Task: estimate the r2SCAN result for (111) cleavage with Se replacing Cu atoms at the fracture plane in Cu [Fm-3m, No. 225] (Γ_Se = 4.52 nm⁻² (1 per 4 primitive 2D cells), cell charge q = 0, cut between atomic planes spaced by 2.06 Å, post-cleavage state with Se on the geometry-optimized surface).
Answer: work function (of the face with Se) 4.91 eV

Q: What does ωB97M-V/SMD//B3LYP-D4 give for the aqueous Si(OH)F-Si + H2O reaction (Si–Si cleavage, (100)-like edge of the H-capped Si10 cage) (direct mechanism in pure water, no adduct, 3 extra explicit H2O) (remark: this method missed its lab check)?
A: The Gibbs energy barrier at 25 °C (largest rise from the reactants or any minimum reached first) is 73.6 kJ/mol and the log10 of the Eyring rate per bond in s⁻¹ (25 °C, in pure water) is -0.1.

Q: What does transition-state theory on rev-vdW-DF2//r2SCAN+rVV10 give for the reaction MoF6 → MoF5* + F* (with further changes of bonds) on bare C54-TiSi2(001) (1.57 nm² cell, gas at 10 Pa) (remark: this method missed its lab check on sticking probabilities; a lower, reacted state exists; an upper limit; no saddle was found; the slab has a lower form)?
A: The log10 of the reaction probability per collision (250 °C) is 0.0.

Q: What does HSE06 give for a pair made of phosphorus substituting for silicon and a hydrogen interstitial defect in β-Si<sub>3</sub>N<sub>4</sub> (total magnetic moment 0 μB for q = +2 and 1 μB for q = +1, metastable configuration at q = +1) (remark: one charge is never the lowest (negative U); the pair isn't bound at some charges; such barriers missed their lab check, and real ones can be far lower)?
A: The classical capture barrier from the configuration-coordinate curves (hole capture at charge +1) is 0.76 eV.

Q: What does scalar-relativistic MP2 give for the Ar–Ba pair (neutral atoms, isolated) (collision: head-on, energy: CM frame, electronic state: lowest found) (remark: not checked against measurements)?
A: The distance of closest approach (at 1 eV) is 2.584 Å, the distance of closest approach (at 3 eV) is 2.250 Å, the distance of closest approach (at 10 eV) is 1.886 Å, the distance of closest approach (at 30 eV) is 1.545 Å, the distance of closest approach (at 100 eV) is 1.184 Å and the distance of closest approach (at 300 eV) is 0.875 Å.

Q: What does optB88-vdW//rev-vdW-DF2 give for atomic I adsorbed on Al-terminated θ-CuAl2(001) (remark: the same calculation in rev-vdW-DF2 missed its lab check on binding energies)?
A: The harmonic free energy of adsorption at 10 Pa (200 °C) is -1.85 eV, the harmonic free energy of adsorption at 10 Pa (300 °C) is -1.65 eV and the harmonic free energy of adsorption at 10 Pa (400 °C) is -1.45 eV.

Q: What does ωB97M(2)//PBE0-D3(BJ) give for the gas-phase reaction GePh4 → GePh3 + Ph (remark: not checked against measurements)?
A: The bond dissociation enthalpy at 298 K is 387.3 kJ/mol.

Task: estimate the r2SCAN+rVV10 result for (2×1)-reconstructed Si(100) carrying one H on every dimer atom and 1.7 adsorbed HCl/nm² (lateral cell area of 1.18 nm²) (remark: a rebuilt layer, which a real surface needn't reach).
Answer: mean Bader charge before the modification (surface Si bonded to 1 Cl of the added atoms) 0.68 e, mean Bader charge after the modification (surface Si bonded to 1 Cl of the added atoms) 0.65 e, mean length of the intact back bonds to Si before the modification (surface Si bonded to 1 Cl of the added atoms) 2.373 Å and mean length of the intact back bonds to Si after the modification (surface Si bonded to 1 Cl of the added atoms) 2.378 Å

Q: What does r2SCAN+rVV10 give for a full inhibitor layer of acetic acid (bound by AcOH → C2H3O* + O* + ½ H2) on clean (110) surface of molybdenum (in-plane cell area 1.54 nm², areal density of 3.9 molecules/nm²) (remark: the first product reacted further)?
A: The work function is 3.94 eV.

Q: What does RPBE give for interstitial C in Rh [Fm-3m] (in the lowest form on its migration path) (remark: the same calculation in PBEsol missed its lab check)?
A: The isotropic principal value of the elastic dipole (positive if it expands the crystal) is 12.2 eV.

Q: What does ωB97M-V//ωB97X-D3(BJ) give for gaseous GeCl3 (name: trichlorogermyl radical)?
A: The Cl 3p share of the extra electron's orbital in the relaxed anion is 50 %, the Ge 4s share of the extra electron's orbital in the relaxed anion is 27 %, the Ge 4p share of the extra electron's orbital in the relaxed anion is 21 % and the root-mean-square radius of the extra electron's orbital in the relaxed anion is 2.1 Å.

Q: What does ωB97M(2)//PBE0-D3(BJ) give for the gas-phase reaction SeH(OtBu) → Se + tBuOH (remark: not checked against measurements)?
A: The reaction enthalpy at 298 K is 97.1 kJ/mol.

Task: estimate the optB88-vdW//rev-vdW-DF2 result for the reaction CHCHNH2* → CHCHNH* + H* on Si-terminated NiSi2(111) (remark: the same calculation in rev-vdW-DF2 missed its lab check).
Answer: activation barrier from the adsorbed reactant 0.76 eV

Q: What does r2SCAN+rVV10 give for wurtzite Al0.75Sc0.25N with Ca on 2.08% of the cation sites and Si on 2.08% of the cation sites (stress-free, one quasi-random Al34Sc12SiCaN48 cell)?
A: The longitudinal sound speed along c at open circuit is 9.37 km/s.

Task: estimate the PBEsol on HSE06 geometries result for the model's 3 Si atoms bonded to three N and one O in the amorphous Si4O5N2 in a stack of Si<sub>4</sub>O<sub>5</sub>N<sub>2</sub>/Si(001) (remark: atoms' shifts narrowly missed their lab check; one small model of the interface; the frozen core made Si's shifts 12% too large in test molecules; includes this model's interface dipole).
Answer: mean initial-state Si 2p binding-energy shift (relative to the mean line inside the Si) 0.85 eV, lowest initial-state Si 2p binding-energy shift (relative to the mean line inside the Si) 0.74 eV and highest initial-state Si 2p binding-energy shift (relative to the mean line inside the Si) 0.91 eV

Task: estimate the transition-state theory with Eckart tunneling on PBE0-D3(BJ)//ωB97X-D3(BJ) result for the gas-phase reaction Ni(tmeda)Cl<sub>2</sub> + SiH<sub>2</sub>Cl<sub>2</sub> → NiH(tmeda)Cl + SiHCl<sub>3</sub> (tmeda: tetramethylethylenediamine) (remark: not checked against measurements).
Answer: log10 of the rate constant in cm³ molecule⁻¹ s⁻¹ (100 °C, high-pressure limit) -20.6, log10 of the rate constant in cm³ molecule⁻¹ s⁻¹ (200 °C, high-pressure limit) -19.5, log10 of the rate constant in cm³ molecule⁻¹ s⁻¹ (300 °C, high-pressure limit) -18.9 and log10 of the rate constant in cm³ molecule⁻¹ s⁻¹ (400 °C, high-pressure limit) -18.5